Computed values

We ran vdW-DF-cx on GaN4Sc3 (P-6m2) and found that its volume is 12.8 Å³/atom.
When CoNi6Pt (P4/mmm) is calculated with DFT (PBEsol), the net magnetic moment is 0.72 μB/atom.
When wolframite NiO4W is calculated with PBEsol+U, the mean electron effective mass is 1.17 m_e.
When Ge3S4Sn (Pm) is calculated with SevenNet-l3i5 (machine-learned potential) (remark: doubtful: it includes the strain energy of another functional's geometry), the formation energy is -0.30 eV/atom.
We ran SCAN on L12 FeNi3 and found that its net magnetic moment is 1.32 μB/atom. When it is measured, the saturation moment per atom is 1.22 μB (single crystal, 300 K, atomically ordered, volume magnetization).
We ran PBEsol+SOC on Ru11W (R32) and found that its density of states within about 0.4 eV of the Fermi level is 0.894 states/eV per atom.
When Ga3PtY (I-4m2) is calculated with LAK (remark: doubtful: it includes the strain energy of another functional's geometry), the formation energy is -0.74 eV/atom.
When Pb2ZrTiO6 (P4/mmm) is calculated with DFT (PBEsol) (remark: without LO-TO splitting), the highest zone-center phonon frequency is 794 cm-1.
We ran DFT (PBEsol) on ZrTaGe2 (Pmm2) (-1.6% uniaxial strain along [010]) and found that its density of states within about 0.2 eV of the Fermi level is 0.532 states/eV per atom, its energy relative to the unstrained cell is 2.901 meV/atom and its uniaxial stress, positive in tension is -3.253 GPa.
We ran MACE-MPA-0 (machine-learned potential) on BMn3 (Cmcm) and found that its formation energy is -0.34 eV/atom.
We ran DFT-LDA on Ga2N3Sb (P3m1) and found that its density is 6.569 g/cm³, its mean distance to the nearest neighbour is 1.991 Å, its lattice constant a is 3.182 Å, its lattice constant c is 17.48 Å and its mean distance from the Sb site to its 4 nearest neighbours is 2.255 Å.
We ran DFT (PBE) on HfN (P6_3/mmc) (uniaxial [0001] strain of +1.6%) and found that its density of states within about 0.2 eV of the Fermi level is 0.286 states/eV per atom, its energy relative to the unstrained cell is 4.574 meV/atom and its uniaxial stress, positive in tension is 8.066 GPa.
We ran DFT (PBEsol) on CaO6Ru2Sr (Amm2) (uniaxial [001] strain of +0.8%) (remark: doubtful: the k-mesh, or the interpolation on it, may be too coarse) and found that its net magnetic moment is 0.03 μB/atom.
When CoFe4NiPd2 (R3m) is calculated with DFT-LDA, the density is 9.717 g/cm³, the mean distance to the nearest neighbour is 2.375 Å, the lattice constant a is 4.044 Å, the lattice constant c is 20.05 Å and the mean distance from the Pd site to its 14 nearest neighbours is 2.683 Å.
We ran DFT (PBEsol) on C2SiTi (R3m) (uniaxial [0001] strain of +1.6%) and found that its hole mass (harmonic mean over directions) is 1.395 m_e, its energy relative to the unstrained cell is 2.992 meV/atom and its uniaxial stress, positive in tension is 5.197 GPa.
We ran DFT (PBEsol) on NbP2Ta (P-6m2) and found that its formation energy is -1.05 eV/atom.
We ran DFT (PBEsol) on MoN2Zr (P-6m2) and found that its density of states within about 0.2 eV of the Fermi level is 0.563 states/eV per atom.
We ran DFT (PBEsol) on ZnTe2O5 (Pbcn) (remark: without LO-TO splitting) and found that its highest zone-center phonon frequency is 778 cm-1.
When InMgRuZr (P4mm) is calculated with PET-MAD-S 1.6 (machine-learned potential) (remark: without LO-TO splitting), the highest zone-center phonon frequency is 288 cm-1.
We ran DFT (PBE) on FeMnNi9Pt (P4mm) (under biaxial strain of +2% in the (110) plane, other dimensions fixed) and found that its mean distance to the nearest neighbour is 2.534 Å, its shortest distance from Fe to its first shell of neighbours is 2.529 Å and its longest distance from Fe to its first shell of neighbours is 2.591 Å.
We ran DFT (PBEsol) on ZnSiN2 (P3m1) (+0.75% biaxial strain in the (0001) plane) (remark: without LO-TO splitting) and found that its highest zone-center phonon frequency is 991 cm-1.
We ran DFT (PBE) on AlCuO6Ti2 (R3) (uniaxial [1-100] strain of -1%) and found that its calculated smallest direct gap is 1.020 eV.
When Al5Nb3 (Pmmm) is calculated with PET-OMAD-S (machine-learned potential), the shear modulus (Hill average) is 80.03 GPa, the Young's modulus (Hill average) is 198.9 GPa, the Poisson's ratio (Hill average) is 0.243, the longitudinal speed of sound in a polycrystal is 6.637 km/s, the transverse speed of sound in a polycrystal is 3.869 km/s and the elastic Debye temperature is 506.4 K.
When CaFe2O12Si4 (C2) is calculated with optB88-vdW (remark: not the ground state), the largest spin moment on one atom is 4.032 μB.